Simulation summary

RuSnSe (P2$_1$/c) was studied in r2SCAN, where its minimum atomic pair distance r$_{min}$ equals 2.411 angstrom.

Within rev-vdW-DF2, an isolated sheet of ordered Sn$_{0.5}$Ge$_{0.5}$Sb$_2$Te$_4$ (C2/m) (layer count 2) is found to have a m$_e$* of 0.10 m₀.

an Y$_3$ScAl$_4$(110) slab (P4/mmm) (film 4.9 angstroms in thickness) was studied in HSEsol, where its work function φ equals 3.17 eV.

A neutral silicon-on-palladium antisite (5-fold site) in Sc$_2$IrPd$_3$Si$_4$ (P$\bar{4}$m2) (40-atom cell, μ$_i$ = μ$_i$(pure element)) was studied in r2SCAN, where its formation energy equals 1.80 eV.

Within HSE06, a neutral tellurium-on-calcium antisite (site 1 of 2) in Ca$_2$AgTeO$_6$ (P1) (supercell size: 30 atoms) is found to have a D(E) averaged from about 0.4 eV below to about 0.4 eV above E$_F$ of 0.184 states/eV per atom.

ZrSnSe$_4$ (Imm2) was studied in HSE06, where its theoretical smallest direct gap equals 1.286 eV.

Within MACE-MPA-0 (machine-learned potential), a Pt$_5$Cu$_4$(100) slab (I4/mmm) (film 16.1 angstroms in thickness) is found to have a surface energy γ of 1.64 J/m².

a CoCrP$_2$(110) slab (Pmc2$_1$) (film 8.2 angstroms in thickness) was studied in r²SCAN+rVV10, where its surface energy γ equals 1.74 J/m².

Platinum replacing iridium in RuIr (I4$_1$/amd) (on 1 of 16 sublattice sites) was studied in BEEF-vdW (remark: doubtful), where its substitutional energy equals 0.13 eV.

a Ta$_3$Al(001) slab (Cmcm) (film 7.0 angstroms in thickness) was studied in PBEsol, where its D(E) averaged from about 0.2 eV below to about 0.2 eV above E$_F$ equals 1.001 states/eV per atom.

A neutral vacancy on the selenium sublattice (site 1 of 4) in TiMo$_3$S$_4$Se$_4$ (P3m1) (supercell size: 36 atoms) was studied in rVV10, where its D(E) averaged from about 0.4 eV below to about 0.4 eV above E$_F$ equals 0.265 states/eV per atom.

Fe$_2$Ni$_3$Al$_3$ (Amm2) was studied in HISS, where its magnetic moment equals 0.81 μB/atom.